DFT results

We ran DFT (r2SCAN) on O5PaTa (Pmma, No. 51) and found that its mass that the first step takes up as Si is 12.0 %.